Within r2SCAN ΔSCF on r2SCAN+rVV10 geometries, a surface Hf atom (bonded to 6 O, and to S of the adsorbate; 3.3 Å below the adsorbate-free surface's top heavy atom) beside intact adsorbed MeSH on a-HfO2 (6.7 OH/nm²) (adsorbed at an areal density of 0.84/nm²) (remark: its lab check passed, but had no case like this; one small patch, and a learned potential made the glass; its calibration, in a metal, may not carry over; less sure for a transition metal in a compound) is found to have a Hf 4f7/2 core-electron binding energy (CEBE) from the adsorbate-free substrate's vacuum level on a scale anchored to one measured line of 20.73 eV.
Vanadium at the In position in indium gallium zinc oxide (ZnInGaO4) [R3m] (ordered structure, +2 charge state, defect concentration 1×10²⁰ cm⁻³, 300 K, RTA, electron-phonon scattering neglected) was studied in PBEsol (partly with r2SCAN force constants) + T-matrix and Boltzmann transport (remark: the same calculation in r2SCAN missed its lab check on dopants that give free carriers; the defect's scattering is probably a little low; the change in the bonds probably reaches beyond the atoms calculated; the real, disordered material conducts heat much less well), where its frequency below which phonons contribute 50% of κ_L equals 1.3 THz and its phonon MFP Λ at κ_cum/κ_L = 50% equals 260 nm.
(ethylcyclopentadienyl)(pyrrolyl)ruthenium adsorbed on a full inhibitor layer of acetylacetone (enol) (bound by Hacac → C5H7O2* + ½ H2; 2.5 per nm²) on bare Ru(0001) (1.57 nm² cell, gas at 10 Pa) was studied in transition-state theory on rev-vdW-DF2//r2SCAN+rVV10 (remark: not checked against measurements; with estimated vibrations), where its log10(equilibrium coverage) of the molecularly adsorbed species at 250 °C, as a fraction of sites and with reactions neglected equals -6.9.
Within HSE06-D3(BJ)//r2SCAN+rVV10, the reaction O-H* + VO(OiPr)3 → O-VO(OiPr)2* + iPrOH (first ligand exchange) on α-cristobalite SiO2(101) terminated by 4.9 non-geminal single silanol groups per nm² (surface cell area 1.63 nm²) (remark: not checked against measurements) is found to have a reactant adsorption energy (negative if bound) of -1.44 eV, a net reaction energy including product desorption, from separated reactants to separated products of -0.75 eV, a ΔE_rxn from the separated reactants to the separated products, at the most favourable site found of -0.80 eV, a reaction energy ΔE, separated reactants → adsorbed products (before desorption) of -0.75 eV and a desorption energy of the gaseous product of 0.00 eV.
Within r2SCAN+rVV10//rev-vdW-DF2, the reaction MoCp(CO)2(NO)(g) → Mo(s) + 3/2 C2H2(g) + HCN(g) + 3 CO(g) + 1/2 H2(g) (remark: this method missed its lab check, putting depositions too far uphill) is found to have a reaction energy (electronic) of 6.72 eV, a reaction free energy at 200 °C with each gas at 1 bar of 2.59 eV, a reaction free energy at 300 °C with each gas at 1 bar of 1.83 eV and a reaction free energy at 400 °C with each gas at 1 bar of 1.06 eV.
the first transition state in the aqueous cleavage of the Si-N bond of Si(NH2)2(OH)-NHSiH3 (a cluster model of silicon nitride) by H3PO4 with H3O⁺ (3 further explicit waters, etchant at 1 mol/L, its parts already together, associative path; at this point: Si-O forms) was studied in B3LYP-D4/C-PCM, where its Si-N bond distance (bond to the leaving group) equals 1.678 Å, its absolute value of the imaginary frequency equals 61 1/cm, its Si···O distance for the bond being formed equals 2.845 Å and its ∠(forming bond, bond to LG) equals 80 deg.
The reaction AsH3(g) → AsH2* + H* (dissociative adsorption) at two bonded surface atoms (bare Si and bare Si) on Si(110) surface with all other surface sites capped by H (surface cell area 1.25 nm²) was studied in HSE06-D3(BJ)//r2SCAN+rVV10 with a CCSD(T) cluster correction (remark: r2SCAN+rVV10 missed its lab check on barriers), where its ΔE‡ (from the adsorbed state) equals 0.64 eV, its relative energy of the transition state (zero = separated reactants) equals -0.20 eV and its activation energy for the back reaction equals 2.42 eV.
Within LAK on r2SCAN geometries, an O atom (bonded to 3 Ga; 2.78 Å from the defect) at an O vacancy holding one H (charge +1; as H on metal; the missing O was bonded to 3 Ga; nearest metals Ga at 1.8 Å, Ga at 2.0 Å, Ga at 2.3 Å, Ga at 3.1 Å and Ga at 3.2 Å) in am-Ga2O3 (remark: such values missed their lab check; a learned potential made the glass) is found to have a ¹⁷O quadrupolar coupling constant C_Q of 4.94 MHz.
The 12 In atoms in a-In–Ga–Zn–O with cation ratio In:Ga:Zn = 1:3:2 (defect-free quenched configuration #7) was studied in DFT-r2SCAN (remark: such values missed their lab check, which had only other elements; a learned potential made the glass), where its average absolute nuclear quadrupole coupling constant C_Q of ¹¹⁵In across all sites equals 217 MHz, its mean indium-115 quadrupolar coupling magnitude C_Q for the 7 atoms with 5 oxygen nearest neighbours equals 224 MHz and its mean indium-115 quadrupolar coupling magnitude C_Q for the 3 atoms with 6 oxygen nearest neighbours equals 241 MHz.